First-principles data

compound  system  functional  remark  result
otherwise Cl-covered Si(001)-2×1  reaction Cl* + H* → HCl(g) (recombinative desorption) at the two atoms of one dimer (Si-Cl and Si-H), 2.36 nm² cell  transition-state theory on HSE06-D3(BJ)//r²SCAN+rVV10 with a ωB97M-V cluster correction  r2SCAN+rVV10 missed its lab check on barriers; the products lie above the transition state; the saddle may be that of another motion  log10(k/s⁻¹) at 400 °C -5.2; log10(k/s⁻¹) at 600 °C -0.8; log10(k/s⁻¹) at 800 °C 2.0; log10(k/s⁻¹) at 1000 °C 3.9
α-cristobalite SiO2(101) with 4.9 single silanols per nm²  reaction O-H* + Si2H6 → O-SiH3* + SiH4 (first ligand exchange), 1.63 nm² cell  transition-state theory on HSE06-D3(BJ)//r²SCAN+rVV10  r2SCAN+rVV10 missed its lab check on barriers; a lower path may exist  log10 of the surface reaction rate constant in s⁻¹, starting from the adsorbed state, at 300 °C -3.3; log10 of the surface reaction rate constant in s⁻¹, starting from the adsorbed state, at 400 °C -1.2